Calculated properties

crystal & case & method & remark & result \\
\hline
decomposition of surface-bound Ni(CH₂CHCH₂)₂ to surface-bound Ni(CH₂CHCH₂)(CH₂CCH₂) and H on Si-terminated NiSi₂(111) bearing an H precoverage of 7.8 per nm² & in-plane cell area 1.15 nm² & harmonic transition-state theory on RPBE//rev-vdW-DF2 & the layer rearranges into a higher form than its reference, and a lower one may exist; the barrier may be too low, as DFT didn't follow the whole path; may be too fast, as any rise to the separated fragments isn't counted & log10 of the forward rate coefficient in s⁻¹ at 200 °C 0.1; log10 of the forward rate coefficient in s⁻¹ at 300 °C 2.5; log10 of the forward rate coefficient in s⁻¹ at 400 °C 4.2; log10 of the probability of reaction per impinging gas molecule at 300 °C, provided the layer does not block it -17.0 \\
adsorbate-free GaN(10-10) & ordered monolayer of the phosphonic acid C10H6F17O3P (R-PO(OH)2 → RPO3H* + H*, R = 1H,1H,2H,2H-perfluorodecyl, H* on a surface anion), 2.43 molecules/nm², 2 per cell & optB88-vdW on rev-vdW-DF2 geometries & not checked against measurements; protons moved, so the layer isn't quite the equation's product & reaction energy per molecule relative to the uncoated surface and gas-phase molecules (negative = favorable) -6.34 eV \\
gallium zinc oxide (amorphous, 1 Ga per 2 Zn) & O atom (bonded to 2 Ga and 2 Zn; 3.05 Å from the defect) at an O vacancy (charge 0; the missing O was bonded to 1 Ga and 2 Zn; nearest metals Ga at 1.5 Å, Zn at 1.5 Å, Zn at 2.1 Å, Ga at 3.2 Å and Zn at 3.4 Å) & r2SCAN & such values missed their lab check; a learned potential made the glass; the sign means little, as η is near 1 & electric quadrupole coupling constant C_Q of the O-17 nucleus 4.47 MHz; ηQ 0.97 \\
interstitial N atom in the vicinity of the SiO₂/Si₃N₄ interface & in amorphous Si₃N₄, 1.3 Å from interface 1, coordinated by 1 N and 1 Si in charge state +1 and by 1 N and 2 Si in charge state -1 & HISS & one site in one model; shallow levels aren't counted & stable defect charge at EF − EV = 0, with EV that of a-Si₃N₄ 1 e; stable charge state with the Fermi level at the conduction band minimum of a-Si₃N₄ -1 e \\
Ge(111), with one H on each top Ge atom & etch step (*Ge)GeH(OH)2 + H2O(g) → *GeH + GeH(OH)3(g) (H2O breaking the last Ge-Ge back bond), 1.25 nm² cell & r²SCAN+rVV10 & - & μ⊥(TS) − μ⊥(initial surface) per cell, positive toward the vacuum 0.49 e Å; Hirshfeld (stockholder) charge of the reacting oxygen atom in the activated complex -0.15 e; Hirshfeld (stockholder) charge of the reacting hydrogen atom in the activated complex 0.10 e; outward dipole difference per cell, μ_final − μ_initial, between the surfaces after and before the step, with any gaseous product desorbed 0.03 e Å \\
elementary step AlH(CH₃)₂* → Al(CH₃)₂* + H* on Al₃Sc(111) (Al/Sc termination, Sc precoverage 10.3 nm⁻²) & in-plane cell area 1.16 nm² & optB88-vdW//rev-vdW-DF2 & the same calculation in rev-vdW-DF2 missed its lab check on clean surfaces' barriers; the program warned about an electronic state; it may split as it lands & ETS − EIS, with the adsorbed reactant as initial state 0.15 eV \\
α-Al₂O₃ & nearest-neighbor Ca_Al–C_O pair, charge -1, spin 1, about C1 symmetry, nucleus: O with 4 Al at 1.85 to 1.97 Å, 2.66 Å from the atom with the most spin & HSE06 & - & principal component of A(¹⁷O) with the smallest absolute value -12.6 MHz; principal component of A(¹⁷O) with the second-largest magnitude -12.7 MHz; largest-magnitude principal value of the ¹⁷O hyperfine tensor -23.5 MHz; core contribution to the ¹⁷O Fermi contact term 2.53 MHz \\
baddeleyite-type HfO₂ & nearest-neighbor Cuᵢ–C_O pair, charge 0, spin 1/2, on the O site with 4 Hf at a mean 2.20 Å, about C1 symmetry, nucleus: O with 1 Cu at 1.98 Å and 3 Hf at 2.11 to 2.20 Å, 3.04 Å from the atom with the most spin & DD-PBE0 on HSE06 geometries & - & ¹⁷O Fermi contact term -4.63 MHz; ¹⁷O dipolar hyperfine coupling T (A∥ = a_iso + 2T) -3.56 MHz; ¹⁷O quadrupole coupling constant -1.82 MHz; atomic spin population (Voronoi partitioning) 0.018 electrons \\
indium zinc oxide (amorphous, 1 In per 3 Zn) & Zn atom (bonded to 4 O at 1.96 to 2.15 Å), defect-free, melt-quenched sample 6 & r²SCAN with semicore states & such values missed their lab check; a learned potential made the glass & ⁶⁷Zn quadrupolar coupling constant C_Q 39.7 MHz \\
substrate-free ZrO₂ film with a thickness of 8 cation layers, cut parallel to the (101) plane of the polar Pca21 crystal & polar axis c, Δn(O²⁻) = +1 at the positive face and −1 at the negative face per 37 Å² cell & one-shot HSE06 on r²SCAN+rVV10 orbitals and geometries & not checked against measurements; includes the effect of the field from its faces' net charge; the bare film is only metastable & surface charge-pair formation energy E_f with respect to the clean film (per pair, negative when favoured) -0.361 eV \\
substitutional Mn on the Si sublattice at the (211) twin boundary in C11b MoSi₂ & solute coverage of one atom per 0.85 nm² & r2SCAN & not checked against measurements & Δ(2γ_int) per solute atom in the Rice-Wang model, solute in the as-cleaved position (negative = embrittling) 0.65 eV; W_sep(segregated) − W_sep(clean), as-cleaved solute position 0.12 J/m²; free-surface segregation energy ΔE_seg^FS in MoSi₂, relative to the solute on a substitutional bulk site, with the solute where cleavage leaves it (negative = segregation favored) -0.79 eV \\
reaction H₂* → 2 H* on Si-terminated Mo₅Si₃(110) & - & RPBE//rev-vdW-DF2 & not checked against measurements & reaction energy at infinite separation of the adsorbed species -0.86 eV \\